Within r2SCAN, CePdSb₂ (space group P4/nmm, #129) is found to have an a of 4.415 angstrom and a unit cell dimension c of 9.892 angstrom.

A neutral Al-on-Ti antisite (site 4 of 5) in Ti5Cu3Al2 (space group P3m1) (40-atom cell, from the pure elements) was studied in PET-MAD-S 1.6 (machine-learned potential), where its defect formation energy equals -1.05 eV.